Calculated properties

According to r²SCAN, the Σ19 (331)[1-10] symmetric tilt grain boundary in diamond-cubic Si has a r_max of interstitial sites (site centre to nearest nucleus) of 2.69 Å.
At the dielectric-dependent range-separated hybrid r²SCAN level, 1T-PtSe2 (monolayer, free-standing), defect: Al adatom (remark: depends on the cell's size; the same atoms are lower as another defect; such values missed their lab check) shows an ε(+/0) − E_v of 0.82 eV, an E_c − ε(+/0) of 1.66 eV, a charge-state transition energy E(+1/0) on the absolute vacuum scale of -5.63 eV, an ε(0/-) − E_v of 1.96 eV, an E_c − ε(0/-) of 0.51 eV and a charge-state transition energy E(0/-1) on the absolute vacuum scale of -4.48 eV.
At the TASK level, an O vacancy with added H near the interface of amorphous Al2O3 on amorphous InGaZnO4 (5.1 Å into the amorphous Al2O3 from interface 2) (remark: one site in one model; one charge is only metastable; the passivant doesn't stay bonded at the defect; the same calculation in HSE06 missed its lab check) shows an E_t − E_v (+2/+1), a-InGaZnO4 of -0.26 eV.
According to r²SCAN+rVV10, an isolated slab with 6 metal-atom layers built from bulk P21/c HfO2 in the (100) orientation (1 O adsorbed as peroxide per 27 Å² cell on each surface) (remark: not checked against measurements) has a surface stress component parallel to the 5.18 Å lattice vector (positive = tensile) of 0.49 N/m, an in-plane surface stress normal to the 5.18 Å lattice vector (positive = tensile) of -1.32 N/m and an absolute shear surface stress along the 5.18 Å lattice vector of 0.22 N/m.
According to rev-vdW-DF2, W_Mo defect at a depth of 0.1 Å in Mo/Si-terminated tetragonal MoSi2(110) has a vertical offset of W above the highest atoms of the clean substrate of -0.11 Å, an off-site displacement of W of 0.01 Å, a shortest W–Si distance of 2.51 Å, a Bader charge on W of 0.00 e and a maximum host-atom displacement of 0.02 Å.
At the ωB97M-V//ωB97X-D3(BJ) level, the gas-phase abstraction MoCl5 + CH3 → MoCl4 + CH3Cl (remark: this method missed its lab check on activation energies) shows a ΔH‡ (298 K, triplet path, vs. separated reactants) of -2.7 kJ mol⁻¹.
According to r²SCAN, interstitial O in zinc-blende AlAs (space group F-43m) (charge -2) has an O self-force constant (same in all directions) of 10.4 eV/Å².
According to r²SCAN, a Ga atom (neighbours O at 1.90, 1.92, 2.04 and 2.05 Å; H at 1.55 Å; nearest metal In at 2.93 Å; 1.55 Å from the defect) at interstitial H (charge -1; as H on metal; nearest metals Ga at 1.5 Å, Zn at 2.7 Å, Ga at 2.8 Å, Ga at 3.0 Å and In at 3.0 Å) in amorphous InGaZnO4 of low density (5.24 g/cm³) (remark: not checked against measurements; a learned potential made the glass; usually not the lowest form at this charge; without the cell's charged background, about 0.2 eV higher per unit of positive charge; with the core hole its sign may differ) has an initial-state Ga 1s core-level binding energy shift relative to the Ga average in the defect-free film of 0.23 eV and an initial-state Ga 1s core-level binding energy shift relative to the same atom in the defect-free structure of 0.23 eV.